First-principles data

At the transition-state theory on HSE06-D3(BJ)//r2SCAN+rVV10 level, H2O adsorbed on a full inhibitor layer of 1-hexyne (bound by BuCCH + OH* → C6H9* + H2O; 5.0 per nm²) on amorphous HfO2 with 6.7 OH per nm² (1.19 nm² cell, gas at 10 Pa) (remark: r2SCAN+rVV10 missed its lab check on layers' densities and losses; one patch of a glass that a learned potential made; the reference surface relaxed to a lower form) shows a log10 θ$_{eq}$ of the intact molecule at 250 °C, neglecting reactions of -5.0.